{"formula": "VPd", "sg": "P4/mmm", "xc": "DFT-r2SCAN", "elastic constant (C11) [GPa]": 292, "elastic constant (C12) [GPa]": 11.2, "elastic constant (C13) [GPa]": 116, "elastic constant (C33) [GPa]": 265, "elastic constant (C44) [GPa]": 104, "elastic constant (C66) [GPa]": 23.5}
{"formula": "TlPbGeTe3", "sg": "P21/m", "xc": "r2SCAN+rVV10", "states at the Fermi level per eV per atom of its element (Te 5s)": 0.007, "states at the Fermi level per eV per atom of its element (Te 5p)": 0.18}
{"formula": "EuCoAs2", "sg": "Cmcm", "xc": "DFT-r2SCAN", "resistivity times mean free path along worst axis [×10⁻¹⁶ Ω m²]": 36.2}
{"formula": "Sr3Pt4Al4", "sg": "I-43m", "xc": "DFT-r2SCAN", "quadrupole coupling size (Al) [MHz]": 3.62, "highest NQR line (Al) [MHz]": 1.09}
{"formula": "Cu4AuZn8", "sg": "I4/mmm", "xc": "DFT-r2SCAN", "elastic constant (C11) [GPa]": 213, "elastic constant (C12) [GPa]": 63.5, "elastic constant (C13) [GPa]": 67.1, "elastic constant (C33) [GPa]": 182, "elastic constant (C44) [GPa]": 49.5, "elastic constant (C66) [GPa]": 34.0}
{"formula": "SrCuSbTe3", "sg": "P21/m", "xc": "DFT-HSE06", "calculated band gap [eV]": 1.07}
{"formula": "Ba3Pt7Sn2", "sg": "R-3m", "xc": "DFT-r2SCAN", "states at Fermi level with spin-orbit coupling [per eV per atom]": 0.37}
{"formula": "LaNi2Ge2", "sg": "I4/mmm", "xc": "DFT-r2SCAN", "mean Bader charge (La) [e]": 1.55, "mean Bader charge (Ni) [e]": -0.32, "mean Bader charge (Ge) [e]": -0.46}
{"formula": "La2Ir4InGa3", "sg": "P-4m2", "case": "193Ir Mössbauer spectrum", "xc": "DFT-r2SCAN", "mean isomer shift against Ir metal [mm/s]": 0.45}
{"formula": "YFeSbO6", "sg": "P312", "xc": "r2SCAN+U", "sizes of spin moments (with spin-orbit coupling, Fe) [μB]": 3.38, "net spin moment (with spin-orbit coupling) [μB per formula unit]": 4.00}
{"formula": "Ta3P6TeO24", "sg": "R3", "xc": "DFT-r2SCAN", "field gradient Vzz (Te) [×10²¹ V/m²]": -6.72, "field gradient's asymmetry (Te)": 0.00}
{"formula": "KAgSeCl6", "sg": "P312", "xc": "r2SCAN+rVV10", "calculated least direct gap [eV]": 2.14}